At the r2SCAN+rVV10 with HSE06 band edges level, the cubic CdS(110)/tetragonal AlInP₂(100) [zincblende (110)] heterojunction (remark: not checked against measurements) shows a valence offset (film less substrate) of -0.91 eV and a conduction offset (film less substrate) of -0.99 eV. According to r2SCAN+rVV10 with HSE06 band edges, the cubic Rb₂O(111)/rhombohedral GeSb₂Te₄(0001) heterojunction has a valence offset (film less substrate) of -0.38 eV. At the r2SCAN+rVV10 with HSE06 band edges level, the tetragonal InGaSb₂(100) [zincblende (110)]/cubic ZnSe(110) heterojunction shows a valence offset (film less substrate) of 1.32 eV and a conduction offset (film less substrate) of -0.91 eV. At the r2SCAN+rVV10 level, the cubic GaSb(110)/cubic InAs(110) heterojunction, fit 2 (remark: this method missed its lab check) shows a valence offset (film less substrate) of 0.61 eV and a conduction offset (film less substrate) of 0.88 eV. When the interface of GaSb with InAs is measured, the valence band offset is 0.51 eV (GaSb's edge is the higher) and the conduction band offset is 0.88 eV (in size). At the r2SCAN+rVV10 with HSE06 band edges level, I41/amd NbBO4(100) on Fd-3m Ge(110) shows a valence offset (film less substrate) of -3.79 eV and a conduction offset (film less substrate) of -0.16 eV. According to r2SCAN+rVV10 with HSE06 band edges, the rhombohedral RbLaSe₂(101̄1)/monoclinic PaOBr₃(001) heterojunction has a valence offset (film less substrate) of 1.87 eV and a conduction offset (film less substrate) of 1.94 eV. At the r2SCAN+rVV10 level, F-43m CuI(100) on I-42d CdSnAs2(100), fit 2 (remark: not checked against measurements) shows a valence offset (film less substrate) of -0.04 eV and a conduction offset (film less substrate) of 1.49 eV. At the r2SCAN+rVV10 with HSE06 band edges level, the cubic CuCl(100)/tetragonal BaO₂(001) heterojunction shows a valence offset (film less substrate) of 0.94 eV and a conduction offset (film less substrate) of -0.55 eV. According to r2SCAN+rVV10 with HSE06 band edges, Cmcm CaPtO3(110) on F-43m ZnTe(110) has a valence offset (film less substrate) of -0.29 eV and a conduction offset (film less substrate) of 0.78 eV. According to r2SCAN+rVV10 with HSE06 band edges, the monoclinic ScAl₃N₄(010) [wurtzite (11-20)]/tetragonal Bi₂O₂Te(112) heterojunction has a valence offset (film less substrate) of -1.65 eV. At the r2SCAN+rVV10 with HSE06 band edges level, the cubic LiF(100)/orthorhombic Sb₂Se₃(100) heterojunction shows a valence offset (film less substrate) of -3.92 eV and a conduction offset (film less substrate) of 6.59 eV. At the r2SCAN+rVV10 with HSE06 band edges level, the cubic ZrO₂(111)/orthorhombic CaSO₄(100) heterojunction shows a valence offset (film less substrate) of 0.81 eV and a conduction offset (film less substrate) of -2.41 eV. At the r2SCAN+rVV10 with HSE06 band edges level, the orthorhombic Sc₂Se₃(001)/orthorhombic YF₃(010) heterojunction shows a valence offset (film less substrate) of 6.05 eV and a conduction offset (film less substrate) of -3.02 eV. At the r2SCAN+rVV10 with HSE06 band edges level, the orthorhombic Na₂S₅(110)/cubic RbGeI₃(110) heterojunction shows a valence offset (film less substrate) of -0.44 eV and a conduction offset (film less substrate) of 1.98 eV. At the r2SCAN+rVV10 with HSE06 band edges level, the tetragonal MnF₂(100)/cubic SrTiO₃(110) heterojunction shows a valence offset (film less substrate) of 0.13 eV and a conduction offset (film less substrate) of 1.61 eV. At the r2SCAN+rVV10 with HSE06 band edges level, the rhombohedral RbLuS₂(0001)/orthorhombic Cs₂Se₃(110) heterojunction shows a valence offset (film less substrate) of 0.34 eV and a conduction offset (film less substrate) of 1.93 eV.